PET-OMat-S (machine-learned potential) predicts that CuSnPAs [I212121] has a bulk modulus of 66 GPa.